Computed values

crystal	space group	theory	result
Cu₅Ge₂Se₇	C2, no. 5	DFT-r2SCAN	plasma energy ħω_p 2.08 eV; v_F,rms 3.14 ×10⁵ m/s; ρ·λ 38.4 ×10⁻¹⁶ Ω m²; plasma frequency along the direction where it is lowest 1.75 eV; largest principal plasma frequency 2.27 eV; ρλ product along the best axis 32.3 ×10⁻¹⁶ Ω m²
Rb2CdTiS4	Pmmn	r²SCAN+rVV10	energy offset between the first and second valence bands 0.14 eV